Simulation summary

PBEsol gives Hf$_{3}$Si$_{3}$N$_{8}$ [Pm] (remark: doubtful) a harmonic mean of the directional hole effective masses of 1.438 mₑ.